DFT results

When a Ga atom (neighbours O at 1.82, 1.86, 1.86 and 1.86 Å; nearest metal Zn at 2.97 Å; 4.38 Å from the defect) at an O vacancy (charge +1; the missing O was bonded to 2 In and 1 Zn; nearest metals Zn at 1.9 Å, In at 2.2 Å, In at 2.5 Å, Zn at 2.8 Å and Zn at 3.1 Å) in amorphous InGaZnO4 (cooled at 270 K/ps) is calculated with LAK on r²SCAN geometries (remark: not checked against measurements; a learned potential made the glass; the isotropic part lacks core polarization; this form is never the stable one in HSE06), the ⁶⁹Ga Fermi-contact hyperfine constant is 37.4 MHz, the ⁶⁹Ga principal hyperfine coupling (smallest in magnitude) is 34.7 MHz, the principal ⁶⁹Ga HFCC (middle in magnitude) is 35.3 MHz and the largest-magnitude principal value of the ⁶⁹Ga hyperfine tensor is 42.2 MHz.
When the [MoO₃(C₃H₂O₄)(H₂O)]²⁻ dianion in the aqueous phase (distorted octahedral, singlet, ligand bound by 2 carboxyl O; ligand, in any protonation state: malonate) is calculated with ωB97M-V/SMD//B3LYP-D4 with no outer waters, the HOMO energy is -9.710 eV, the lowest unoccupied MO energy (orbital may be spatially diffuse) is 0.841 eV, the continuum-model energy of solvation is -822.9 kJ/mol and the dipole moment in the center-of-mass frame is 3.57 D.
We ran rev-vdW-DF2 on HCl adsorbed on Si-terminated CoSi2(111) precovered with 2.0 Co(Cp) per nm² (A = 1.49 nm²) (remark: this method missed its lab check on clean surfaces; the clean surface's cell may differ in width) and found that its change in E_ads with respect to the pristine surface (positive = less strongly bound) is -0.38 eV.
When P on Si's site next to interstitial H in 4H-SiC in P63mc (on the quasi-cubic site of Si, net spin 0 μB at charge +2 and 1 μB at charge +1, in a metastable form at charge +1) is calculated with HISS (remark: one charge is never the lowest (negative U); it has rearranged away from the named sites; the pair isn't bound at some charges; one vibration describes it poorly; such values missed their lab check), the S (q = +2, from the q = +1 geometry) is 16, the effective vibrational quantum ħΩ at charge +2 along the generalized coordinate Q between charge states +2 and +1 is 50 meV, the effective vibrational quantum ħΩ at charge +1 along the generalized coordinate Q between charge states +2 and +1 is 59 meV and the FWHM at 0 K of the luminescence from hole capture by a centre of charge +1 is 0.36 eV.
We ran r²SCAN+rVV10 on a full inhibitor layer of pyridine (bound by pyridine → pyridine*) on amorphous SiO2 with 4.1 OH per nm² (1.45 nm² cell, 2.1 molecules per nm²) (remark: this method missed its lab check on layers' densities and losses; one more molecule would fit; one patch of a glass that a learned potential made; the slab has a lower form; this layer may not form) and found that its layer-averaged reaction energy per molecule is -0.95 eV and its reaction energy for returning the most weakly bound molecule to the layer is -0.80 eV.
When a surface Ru atom (bonded to H and 9 Ru; 1.2 Å below the adsorbate-free surface's top heavy atom; one of 2 alike) beside reacted SiH3(NMe2) (split into C2H7NSi (on Ru) and 2 × H (on Ru)) on Ru(0001) surface with a 1/4 ML p(2×2) oxygen adlayer in hcp hollow sites (areal coverage of 0.99 per square nanometer) is calculated with r²SCAN ΔSCF on r²SCAN+rVV10 geometries (remark: its lab check passed, but had no case like this; other products may be lower), the Ru 3d5/2 BE (vs. E_F, one-point calibration to experiment) is 279.53 eV, the Ru 3d5/2 chemical shift referenced to the substrate's own Ru 3d5/2 line is -0.46 eV, the Ru 3d5/2 CLS in the initial-state approximation, relative to the substrate peak is -0.40 eV and the final-state (screening) contribution to the Ru 3d5/2 binding energy shift from the substrate line is -0.06 eV.
We ran LC-ωPBE-D3(BJ)/SMD//B3LYP-D4 on the aqueous cleavage of the Si-O bond of Si(OH)-O at a bridgehead of the cage Si(OSiH2O)3SiH (a cluster model of SiO2) by F⁻ (3 further explicit waters, etchant at 1 mol/L, associative path) (remark: this method missed its lab check; the change with temperature is unreliable) and found that its log10 of the Eyring rate constant per bond (s⁻¹) at 80 °C and 1 M etchant is 1.0.
When monoclinic HfO₂, space group P21/c, doped with manganese (6.25% of cation sites) and containing 3.12% compensating oxygen vacancies (fully relaxed Hf₃₀Mn₂O₆₂ supercell, one special quasi-random structure) is calculated with r²SCAN+rVV10 (remark: not checked against measurements), the short lattice constant of the pseudocubic cell is 5.106 angstrom, the intermediate axis length of the pseudocubic unit cell is 5.151 angstrom and the longest pseudocubic lattice parameter is 5.281 angstrom.
We ran r²SCAN+rVV10 on a surface W atom (bonded to 10 W, and to N of the adsorbate; 0.1 Å above the adsorbate-free surface's top heavy atom; one of 2 alike) beside intact adsorbed imidazole on bare W(110) slab (areal coverage of 0.88 per square nanometer) and found that its d_min(W–W) is 2.67 angstrom, its largest bonded W–W distance is 3.19 angstrom and its r(W_surf–N_ads) is 2.14 angstrom.
When the exit-channel complex of the gas-phase MoOF₄ + H → MoOF₃ + HF abstraction (calculated as a doublet) is calculated with r²SCAN-D4//ωB97X-D3(BJ) (remark: not checked against measurements), the H_rel (298 K, separated reactants as zero) is -142.0 kJ/mol.
When Ge-Ge bond breaking by HF in aqueous germanium etching (cluster model GeH(GeH₃)F-GeH₃) (associative attack at 1 molar etchant, with 3 more water molecules included explicitly) is calculated with ωB97M-V/SMD//B3LYP-D4 (remark: this method missed its lab check), the ΔE_elec of the product complex vs. separated reactants is -36.1 kJ/mol.
We ran harmonic transition-state theory on r²SCAN+rVV10//rev-vdW-DF2 on the reaction C2H5* → C2H4* + H* on Al-terminated Al3Ti(110) (remark: the same calculation in rev-vdW-DF2 missed its lab check on barriers) and found that its log10 k_fwd (s⁻¹) at 200 °C is -0.1, its log10 k_fwd (s⁻¹) at 300 °C is 2.1, its log10 k_fwd (s⁻¹) at 400 °C is 3.7 and its log10 k_b (s⁻¹ per site, unit coverages) at 300 °C is 7.2.
We ran r²SCAN ΔSCF on r²SCAN+rVV10 geometries on a C atom (bonded to 2 H, O and C) of intact adsorbed EtOH on adsorbate-free Si(100) with buckled Si-Si dimers in a p(2×2) arrangement (areal coverage of 0.85 per square nanometer) (remark: not checked against measurements) and found that its initial-state part of the C 1s shift (relative to C bonded to 2 H, O and C in gaseous EtOH) is 2.19 eV.
When the reaction ScCp2* + AlH(CH3)2Cl* → ScHCp2* + Al(CH3)2Cl* on Al/Sc-terminated Al3Sc(111) is calculated with r²SCAN+rVV10//rev-vdW-DF2 (remark: this method puts whole depositions too far uphill), the ΔE_r (each adsorbed species calculated separately) is -0.20 eV.
We ran DFT-HSE06 on the C-C pair (C_O–C_O) in baddeleyite-type HfO₂ (charge +1, spin 1/2, on the O site with 3 Hf at a mean 2.08 Å and the O site with 3 Hf at a mean 2.08 Å, about C1 symmetry, nucleus: Hf with 6 O at 2.05 to 2.21 Å and 1 C at 2.36 Å, 2.36 Å from the atom with the most spin) (remark: hardly checked against measurements for such a metal; the orbital term is left out, and may be large; the isotropic part lacks core polarization) and found that its smallest-magnitude principal value of the ¹⁷⁷Hf hyperfine tensor is -6.10 MHz, its ¹⁷⁷Hf HFC principal value A_ii (second largest in magnitude) is -12.0 MHz and its ¹⁷⁷Hf HFC principal value A_ii (greatest in magnitude) is -12.6 MHz.
When a shorted capacitor of polar (Pca21) Hf0.5Zr0.5O2 (001) between Ir(110) electrodes (8 cation planes thick, ordered alloy, fcc Ir strained to fit the film, abrupt single-domain model, polarization counted from cubic fluorite, polarized from bottom to top, with one O vacancy in the outermost layer at the bottom interface, one per 79 Å², neutral cell) is calculated with LDA on r²SCAN+rVV10 geometries (remark: not checked against measurements), the uncorrected vacancy formation energy referenced to O₂ at 0 K is 3.61 eV.
When the dissociation of adsorbed AlI₂ into adsorbed AlI and I on the Al/Ir-terminated IrAl(110) surface is calculated with harmonic transition-state theory on optB88-vdW//rev-vdW-DF2 (remark: the same calculation in rev-vdW-DF2 missed its lab check on barriers; DFT didn't follow the whole path), the log10 k_fwd (s⁻¹) at 200 °C is 10.3, the log10 k_fwd (s⁻¹) at 300 °C is 10.6, the log10 k_fwd (s⁻¹) at 400 °C is 10.9 and the log10 k_b (s⁻¹ per site, unit coverages) at 300 °C is 7.0.
When m-ZrO₂ (space group P21/c) with substitutional Ga at 6.25% and Sc at 6.25% of cation sites plus charge-compensating vacancies at 3.12% of O sites (fully relaxed Zr₂₈Ga₂Sc₂O₆₂ supercell, one special quasi-random structure) is calculated with HSE06 on r²SCAN+rVV10 geometries (remark: not checked against measurements), the calculated energy gap (counting any defect levels) is 5.08 eV.
We ran scalar-relativistic MP2 on an isolated neutral Ca–Ru atom pair (collision: head-on, energy: CM frame, electronic state: lowest found) (remark: not checked against measurements; far from CCSD(T), as second order isn't enough) and found that its distance of closest approach r_0 at E = 1 eV is 1.633 angstrom, its distance of closest approach r_0 at E = 3 eV is 1.561 angstrom and its distance of closest approach r_0 at E = 10 eV is 1.427 angstrom.
We ran ωB97M-V//PBE0-D3(BJ) on the gas-phase reaction Te(OEt)2 → Te(OH)(OEt) + C2H4 (remark: not checked against measurements) and found that its enthalpy of reaction at 298 K is 63.1 kJ/mol, its reaction Gibbs energy, Δ_rG, at T = 298 K and p = 1 bar is 12 kJ/mol, its reaction Gibbs energy, Δ_rG, at T = 500 K and p = 1 bar is -24 kJ/mol and its reaction Gibbs energy, Δ_rG, at T = 700 K and p = 1 bar is -60 kJ/mol.
When a Hf atom (in C9H24HfN3; bonded to 3 N, and to Ge of the surface) of the adsorbed product of the step Ge-H* + Hf(NEtMe)4 → Ge-Hf(NEtMe)3* + HNEtMe on dimerized Ge(100) (2×1) with a monolayer of H, one on each dimer atom (areal coverage of 0.78 per square nanometer) is calculated with r²SCAN+rVV10 (remark: the product may have lower forms), the shortest Hf–N bond is 2.00 angstrom, the longest Hf–N bond length is 2.01 angstrom, the distance from adsorbate Hf to the bonded surface Ge atom is 2.79 angstrom and the vertical distance above the highest heavy atom of the adsorbate-free surface is 2.8 angstrom.
When the gas-phase dissociative ionization e⁻ + Ru(allyl)I → RuI⁺ + allyl + 2 e⁻ is calculated with B2GP-PLYP-D3(BJ)//ωB97X-D3(BJ) (remark: not checked against measurements), the E_th (thermochemical, 0 K) is 11.06 eV.
When an MFM capacitor at V = 0 (film: Pca21 Hf₀.₅Zr₀.₅O₂ (001), both electrodes: W (110)) (8 cation planes thick, ordered alloy, bcc W strained to fit the film, abrupt single-domain model, polarization counted from cubic fluorite, with W in place of all the outermost cations and 1 O added for each outermost cation at its top interface) is calculated with r²SCAN+rVV10 (remark: not checked against measurements; such voltages were far off in lab checks, mostly with the wrong sign), the internal bias voltage at zero displacement field (top minus bottom electron barrier height) is 0.06 V.
When an ordered monolayer of the carboxylic acid C7H6O2 (R-COOH → RCOO* + H*, R = phenyl, H* on a surface anion) on Al₂O₃(0001) (α phase, clean surface) (3.41 molecules/nm², 2 per cell) is calculated with r²SCAN+rVV10 on rev-vdW-DF2 geometries (remark: this kind of calculation missed its lab check; such changes were mostly too negative), the ΔWF upon coating (vacuum-level offset, band bending not included) is -1.24 eV.